DFT results

* Ag<sub>3</sub>FeF<sub>8</sub> (P1), (010)-oriented surface, F termination above F and Fe, from the bulk band edges: r2SCAN CBM depth below vacuum 7.11 eV